Calculated properties

- Ra3Y2Cu2PtO10 in C2/m: r2SCAN+U per-atom electron population of the occupied O(2p) states 5.1, occupied O 2p band center relative to the valence band maximum -2.50 eV